Simulation summary

r2SCAN+SOC gives the calcium cadmium arsenide Ca₂CdAs₂ (space group Cmc2₁) an intrinsic S at 600 K of -431 uV/K.

r2SCAN+SOC gives InSbTe₂ (space group R3m) (remark: The undoped crystal's own electrons and holes change the coefficient by 10 μV/K or more up to 10²⁰ per cm³ at 300 K, up to 10²⁰ at 600 K and up to 10²⁰ at 900 K, and the second set's often at heavier doping and lower temperature too. Those values hang on the overlap, and on giving electrons and holes the same relaxation time. r2SCAN can close a real gap. HSE06 gives these bands no gap) an intrinsic S at 900 K of 1 uV/K.